Simulation summary

- Fr2InBr5 (space group I4mm): r²SCAN+rVV10 shifted to the HSE06 gap optical absorption edge at 1 μm⁻¹ (direct transitions only) 3.84 eV, calculated absorption edge offset above Eg 0.16 eV, optical absorption edge at 10 μm⁻¹ (direct transitions only) 4.47 eV, direct-transition absorption coefficient α(589 nm) 0.00 per μm, theoretical maximum power conversion efficiency of a 0.5 μm thick solar cell from direct absorption 0.2 %
- C7H5Cl2NO2 (space group P212121): r²SCAN+rVV10 shifted to the HSE06 gap optical absorption edge at 1 μm⁻¹ (direct transitions only) 4.72 eV, calculated absorption edge offset above Eg 0.02 eV, optical absorption edge at 10 μm⁻¹ (direct transitions only) 4.72 eV, direct-transition absorption coefficient α(589 nm) 0.00 per μm, theoretical maximum power conversion efficiency of a 0.5 μm thick solar cell from direct absorption 0.0 %
- BaLiO4P (space group P31c): r²SCAN shifted to the HSE06 gap optical absorption edge at 1 μm⁻¹ (direct transitions only) 7.46 eV, calculated absorption edge offset above Eg 1.09 eV, optical absorption edge at 10 μm⁻¹ (direct transitions only) 7.65 eV, direct-transition absorption coefficient α(589 nm) 0.00 per μm, theoretical maximum power conversion efficiency of a 0.5 μm thick solar cell from direct absorption 0.0 %
- MgNb2O6 (space group C2/m): r²SCAN shifted to the HSE06 gap optical absorption edge at 1 μm⁻¹ (direct transitions only) 5.53 eV, calculated absorption edge offset above Eg 0.04 eV, optical absorption edge at 10 μm⁻¹ (direct transitions only) 5.79 eV, direct-transition absorption coefficient α(589 nm) 0.00 per μm, theoretical maximum power conversion efficiency of a 0.5 μm thick solar cell from direct absorption 0.0 %